First-principles data

ZrTiNbN$_3$ (zirconium titanium niobium nitride) [P3m1, #156] by MACE-MPA-0 (machine-learned potential) => ΔH$_f$ -1.5 eV per atom
PdNi3 [Cmmm] by PW91 => ΔH$_f$ 0.1 eV per atom
PdCuNiSn [Pmm2] by PBE (remark: doubtful: it includes the strain energy of another functional's geometry) => ΔH$_f$ -0.2 eV per atom
ordered Ta$_{0.4}$Nb$_{0.6}$N [C2/m, #12] by PET-OMat-S (machine-learned potential) => ΔH$_f$ -0.9 eV per atom